Calculated properties

According to PET-OMat-S (machine-learned potential), Y₂ZrP₃ (yttrium zirconium phosphide) (I4/mmm) (-1% (001) biaxial strain) (remark: without LO-TO splitting) has a maximum zone-center phonon frequency (no LO-TO splitting) of 320 cm⁻¹.
According to DFT-r2SCAN, Zn₇Se₂Te₅ (C2/m) (remark: doubtful: it includes the strain energy of another functional's geometry) has an E_form of -0.3 eV/atom.